Simulation summary

According to SOGGA, Ta2Pb (space group I4/mmm) has a calculated energy gap of 0.00 eV.